DFT results

HSE06@PBE run on GaAl2As3, (010) surface slab, about 12 Å thick ({110} on the underlying cubic axes) finished: calculated smallest direct gap = 2.110 eV
PBE+D3(BJ) run on VS2 (space group No. 166), nanosheet, 3 layers finished: calculated band gap = 0.00 eV
PBE run on Zr3N2 (space group R-3c), (0001) surface, 5.2 Å film finished: surface energy = 2.43 J/m2
PW91 run on Ga2AlAsSb2, (010) surface slab, about 9 Å thick ({100} on the underlying tetragonal axes) finished: ionization potential = 4.72 eV